Compound	Symmetry	Theory	Theoretical smallest direct gap [eV]
MgSi2C2	R-3m	HSE06 hybrid DFT	3.21